Compound  Space group  Functional  Absorption of a small sphere in water (400 to 700 nm) [μm²/μm³]  Absorption of a small sphere in water (700 to 1350 nm) [μm²/μm³]
CrNi₆Al  No. 123  r²SCAN  12  2.8
TiPdCuSn  No. 216  r²SCAN  10  6.1